Simulation summary

[r2SCAN] zinc-blende SiGe (space group F-43m), (110) surface, 9.9 Å film, hydrogen-capped (remark: doubtful: it includes the strain energy of another functional's geometry): surface energy referenced to the bulk and molecular H₂ = 0.231 J/m2
[PBEsol] (0001) 4H-Ge surface, 20.0-Å-thick slab passivated with hydrogen (remark: doubtful: it includes the strain energy of another functional's geometry): surface energy referenced to the bulk and molecular H₂ = 0.268 J/m2